Computed values

Task: estimate the rev-vdW-DF2 result for a sheet of LuTlPI (two layers, turned 180°, Tl over I) (remark: doubtful).
Answer: conduction band minimum below the vacuum level 4.0 eV

Q: What does r²SCAN+rVV10 give for a 2D form of CdInAlS4 (2L, θ = 0°, S aligned over a deeper S atom) (remark: doubtful)?
A: The conduction band minimum below the vacuum level is 4.0 eV.

Task: estimate the PBE+D3(BJ) result for a 2D form of ordered In0.5Ga0.5S (bilayer, 0° twist, S at the hollow site) (remark: doubtful).
Answer: conduction band minimum below the vacuum level 4.3 eV

Task: estimate the LDA result for a 2D form of tungsten diselenide (bilayer, 180° twist, Se on top of Se).
Answer: conduction band minimum below the vacuum level 3.9 eV

Task: estimate the rev-vdW-DF2 result for a 2D form of cadmium bromide (bilayer, 0° twist, Br atop Br).
Answer: conduction band minimum below the vacuum level 4.4 eV

Q: What does PBEsol+D3(BJ) give for a 2D form of ordered AlTe0.5Se0.5 (bilayer, parallel stacking, Se over Te) (remark: doubtful)?
A: The conduction band minimum below the vacuum level is 3.8 eV.

Task: estimate the LDA result for a 2D form of indium monoselenide (two monolayers stacked with a 180° twist, selenium over hollow sites).
Answer: conduction band minimum below the vacuum level 5.0 eV

Q: What does vdW-DF-cx give for a 2D form of MnBi2Te4?
A: The conduction band minimum below the vacuum level is 3.9 eV.

Task: estimate the r2SCAN result for a 2D form of tungsten disulfide (bilayer, 0° twist, S atop S).
Answer: conduction band minimum below the vacuum level 4.0 eV

Task: estimate the rSCAN result for a 2D form of HfSSe (bilayer, 180° twist, S on top of S) (remark: doubtful).
Answer: conduction band minimum below the vacuum level 5.1 eV

Task: estimate the LDA result for a 2D form of MoSTe (bilayer, parallel stacking, Te over S) (remark: doubtful).
Answer: conduction band minimum below the vacuum level 5.9 eV

Q: What does rVV10 give for a 2D form of SnBiSbTe4 (remark: doubtful)?
A: The conduction band minimum below the vacuum level is 4.5 eV.

Q: What does HSE06@PBE give for a 2D form of WSeTe (bilayer, one layer rotated by 180°, Te directly above Se) (remark: doubtful)?
A: The conduction band minimum below the vacuum level is 4.1 eV.

Q: What does r²SCAN+D3(BJ) give for a sheet of InGaSe2 (two layers, parallel, Se over Ga) (remark: doubtful)?
A: The conduction band minimum below the vacuum level is 4.2 eV.

Q: What does PBE+D3(BJ) give for a 2D form of Bi2SeTe2?
A: The conduction band minimum below the vacuum level is 4.4 eV.

Task: estimate the rev-vdW-DF2 result for a 2D form of lead selenide (bilayer, 180° twist, Pb on top of Pb) (remark: doubtful).
Answer: conduction band minimum below the vacuum level 5.9 eV

Task: estimate the LDA result for a sheet of GeScSbSe4 (two layers, parallel, Se over Sc) (remark: doubtful).
Answer: conduction band minimum below the vacuum level 5.1 eV

Q: What does HSEsol give for a 2D form of tin disulfide (bilayer, one layer rotated by 180°, S directly above Sn)?
A: The conduction band minimum below the vacuum level is 5.2 eV.

Q: What does PW91 give for a 2D form of Sc2SeTe2 (remark: doubtful)?
A: The conduction band minimum below the vacuum level is 4.8 eV.

Task: estimate the r²SCAN+D3(BJ) result for a 2D form of Sb2SeTe2 (remark: doubtful).
Answer: conduction band minimum below the vacuum level 4.0 eV

Task: estimate the PBE+D2 result for a 2D form of ordered InSe0.5S0.5 (bilayer, one layer rotated by 180°, Se directly above In) (remark: doubtful).
Answer: conduction band minimum below the vacuum level 4.9 eV

Task: estimate the HSE06 result for a 2D form of ZrSSe (bilayer, 0° twist, Se atop Se) (remark: doubtful).
Answer: conduction band minimum below the vacuum level 5.0 eV

Q: What does LDA give for a 2D form of molybdenum ditelluride (bilayer, 0° twist, Te at the hollow site) (remark: doubtful)?
A: The conduction band minimum below the vacuum level is 4.0 eV.

Q: What does LDA give for a sheet of PtSSe (two layers, turned 180°, Se over Se) (remark: doubtful)?
A: The conduction band minimum below the vacuum level is 5.4 eV.